MnGa2SeS3 (space group P1, No. 1); DFT-r2SCAN; conduction-band density-of-states effective mass 2.6 m_e; CB effective density of states at 300 K 1.1e+20 cm^-3; E(next same-spin CB) − E(lowest CB) 0.05 eV; hole effective mass mh* 2.0 m_e; hole density-of-states effective mass 3.2 m_e; valence band effective density of states Nv at 300 K 1.4e+20 cm^-3
Ca2Rh2Zn (space group Immm, No. 71); DFT-r2SCAN; Vzz(Zn) 9.09 ×10²¹ V/m²; ηQ(Zn) 0.48; size of the Zn NMR quadrupolar coupling CQ 26.8 MHz; highest Zn NQR frequency 7.72 MHz
K2HgF5 (space group C2/c, No. 15); DFT-HSE06; max abs(m) in Hg atomic spheres 0.36 Bohr magnetons; max abs(m) in F atomic spheres 0.17 Bohr magnetons
Zr2NbPt (space group P4/mmm, No. 123); DFT-r2SCAN; colour parameter L* 84; a* value -1; CIELAB b* (+ yellow, − blue) 6; chroma C* 6
Ti3Nb2B6 (space group Cmmm); DFT-r2SCAN; free-carrier plasma energy without interband screening 4.12 eV; lowest bare plasma energy over all polarisations 3.03 eV; lowest volume plasmon energy Ep 21.89 eV; solar absorptance of an opaque sample 46 %; light transmittance τv of a 10 nm layer 24 %; hyperbolic bandwidth 0.00 eV
SrRu2Ge2 (space group I4/mmm, No. 139); DFT-r2SCAN; Im ε_inter at ħω = 3 eV 11; Im ε_inter at ħω = 5 eV 9.1
VNiIr6 (space group Fmmm, No. 69); DFT-r2SCAN; electronic density of states at the Fermi level N(EF) 0.89 per eV per atom
BaFeCr2O8 (space group P-1); r2SCAN+U shifted to the HSE06 gap; refractive index at 589 nm in a direction 42° from the a axis 0.95; principal index of refraction at λ = 589 nm with vibration direction 49° from c 1.59; n(589 nm) at 42° from the b axis 2.12